DFT results

Task: estimate the HSE06 result for the (20-1) surface of Sr2Ca(BO3)2 [C2/m] (terminated by O over B, from the bulk band edges).
Answer: ionization energy 6.62 eV